compound; symmetry; method; remark; result
ZnRuLa2; P21/m; DFT (r2SCAN); elastically unstable; "44 component of the elastic stiffness tensor in Voigt notation -3.1 GPa; 55 component of the elastic stiffness tensor in Voigt notation 12.8 GPa; 66 component of the elastic stiffness tensor in Voigt notation 5.6 GPa; 15 component of the elastic stiffness tensor in Voigt notation 4.0 GPa; 25 component of the elastic stiffness tensor in Voigt notation -0.4 GPa; 35 component of the elastic stiffness tensor in Voigt notation 1.8 GPa"
CeSr6O8; Fm-3m; hybrid DFT (HSE06); -; "calculated minimum vertical gap between the valence and conduction bands 4.65 eV; calculated E_g (with SOC) 4.47 eV; calculated direct gap E_g,dir with spin-orbit coupling included 4.52 eV"
MoBe2CsF8; R-3; r2SCAN+U; -; "magnitude of C_Q(Be) 0.514 MHz; highest nuclear quadrupole resonance frequency of beryllium 0.257 MHz; V_zz(Mo) -1.02 ×10²¹ V/m²; Mo-site field-gradient asymmetry parameter 0.00; magnitude of C_Q(Mo) 0.545 MHz; highest nuclear quadrupole resonance frequency of molybdenum 0.163 MHz"
Ga3Au2Ba; P6/mmm; DFT (r2SCAN); -; "mean Ba Bader volume 25.4 Å³; mean Au Bader volume 23.5 Å³; mean Ga Bader volume 18.7 Å³"